Calculated properties

GGA-PBE run on Ti4Si3Ge in P2/m, +1% biaxial strain in the (001) plane finished: length of lattice vector a = 4.417 Å, lattice constant b = 3.689 Å, lattice parameter c = 7.527 Å, mass density = 4.735 g/cc, mean NN distance = 2.621 Å, d_min(Ge–first shell) = 2.673 Å
GGA-PBEsol run on ordered In0.5GaAl0.5O3 in Cm (remark: without LO-TO splitting) finished: ω_max(Γ) = 728 cm^-1
vdW-DF-cx run on GeNiRuSi in Pmn2_1 finished: computed electronic band gap = 0.0 eV
r²SCAN run on chalcopyrite As2SnZn finished: lowest ω_opt(Γ) (< 0 if imaginary) = 66.68 cm^-1